DFT results

r²SCAN predicts that a pair made of Ba on the Hf site and Lu on the Hf site (Ba_Hf–Lu_Hf) in monoclinic hafnium oxide (remark: the host may rearrange around Ba_Hf–Lu_Hf(-1)) has a metastable (1−/2−) CTL above the VBM of 0.96 eV.